DFT results

Compound & Space group & Theory & Result \\
\hline
SrMgTiO4 & P4/nbm & r2SCAN meta-GGA & ρ$_{calc}$ 3.39 g/cm3; energy relative to competing phases 315 meV atom⁻¹; cohesive energy per atom 5.79 eV atom⁻¹ \\
TaOF$_{3}$ & Cmcm & r2SCAN meta-GGA & atomic volume 13.3 Å³/atom \\